Simulation summary

compound, space group, theory, V/N [A^3/atom]
tetragonal intermetallic TiTaMg₂, P4/mmm, r2SCAN+rVV10, 19.0